1. TaRhB [Cmcm]: r²SCAN electric field gradient (EFG) Vzz at tantalum nuclei 4.06 ×10²¹ V/m², (Vxx − Vyy)/Vzz at the Ta site 0.60, absolute value of the nuclear quadrupole coupling constant of tantalum 311 MHz, maximum tantalum nuclear quadrupole resonance (NQR) frequency 64.1 MHz, electric field gradient (EFG) Vzz at rhodium nuclei -8.74 ×10²¹ V/m², (Vxx − Vyy)/Vzz at the Rh site 0.30